{"compound": "HfZr4Cu", "space_group": "P4/mmm", "method": "r2SCAN", "remark": "without LO-TO splitting", "maximum zone-center phonon frequency (no LO-TO splitting) [cm⁻¹]": 187}
{"compound": "ordered Rb0.5Li0.5CuBr2", "space_group": "I222", "method": "LDA", "electron effective mass m* [m0]": 0.49}